interstitial H near the interface of amorphous HfO2 on monolayer WS2, 5.6 Å into the amorphous HfO2 from interface 2, bonded to 1 O at charge +1, bonded to 3 Hf at charge -1 / HISS (remark: one site in one model; shallow levels aren't counted; its depth differs with its charge) / stable charge state across the band gap of monolayer WS2: 1 e